Task: estimate the DFT-PBEsol result for a neutral native Cd interstitial (Cd$_{\mathrm{i}}$) in CsScCdCl$_{6}$ [P312] (27-atom cell, from the pure elements).
Answer: formation enthalpy 1.3 eV

Task: estimate the DFT-PBEsol result for a neutral Al monovacancy (VAl) (site 2 of 2) in ordered Sc$_{0.625}$Al$_{0.375}$N [P4mm] (32-atom cell, from the pure elements) (remark: doubtful).
Answer: formation enthalpy 7.5 eV

Q: What does DFT-HSE06 give for a neutral Au monovacancy (VAu) (5-fold site) in La$_{2}$IrAu$_{3}$Ga$_{4}$ [P$\bar{4}$m2] (30-atom cell, from the pure elements) (remark: doubtful: it includes the strain energy of another functional's geometry)?
A: The formation enthalpy is 1.8 eV.

Task: estimate the DFT-PBEsol result for a neutral P monovacancy (VP) (site 1 of 4) in ordered AlP$_{0.75}$As$_{0.25}$ [Amm2] (32-atom cell, from the pure elements) (remark: doubtful).
Answer: formation enthalpy 4.1 eV

Q: What does mBEEF give for a neutral native In interstitial (In$_{\mathrm{i}}$) in ordered InP$_{0.75}$As$_{0.25}$ [P3m1] (32-atom cell, from the pure elements) (remark: doubtful: it includes the strain energy of another functional's geometry)?
A: The formation enthalpy is 3.0 eV.

Task: estimate the DFT (LDA) result for the neutral Ar interstitial (Ar$_{\mathrm{i}}$) in PbSn$_{5}$Se$_{6}$ [C2/m] (36-atom cell, from the pure elements) (remark: doubtful: it includes the strain energy of another functional's geometry).
Answer: formation enthalpy 2.1 eV

Q: What does rVV10 give for a neutral Sn-on-Se antisite (site 2 of 3) in TaSn4S7Se3 [P3m1] (45-atom cell, from the pure elements)?
A: The formation enthalpy is 0.3 eV.

Q: What does DFT-r2SCAN give for a neutral H interstitial in BaCo2Ga9 [P6/mmm] (24-atom cell, from the pure elements)?
A: The formation enthalpy is 0.4 eV.

Task: estimate the DFT-PBEsol result for a neutral Cu-on-Pt antisite (CuPt) in PtAu$_{2}$Cu$_{3}$ [C2/m] (36-atom cell, from the pure elements).
Answer: formation enthalpy 0.3 eV

Q: What does vdW-DF3-opt2 give for a neutral In interstitial in In3N2P [P1] (24-atom cell, from the pure elements)?
A: The formation enthalpy is 3.3 eV.

Q: What does PET-MAD-S 1.6 (machine-learned potential) give for a neutral Ca vacancy (14-fold site) in Ca3PdAg2 [P4/mmm] (24-atom cell, from the pure elements)?
A: The formation enthalpy is 1.6 eV.

Task: estimate the DFT-PBEsol result for a neutral Zn vacancy (next to 4 Se) in MgZn3SSe3 [P3m1] (32-atom cell, from the pure elements) (remark: doubtful).
Answer: formation enthalpy 3.3 eV